Computed values

crystal; symmetry; method; maximum local magnetic moment [Bohr magnetons]; magnetic polarization J [T]; Fermi-level spin polarization magnitude [%]
MnFeSi2; P21; DFT-r2SCAN; 1.99; 0.81; 68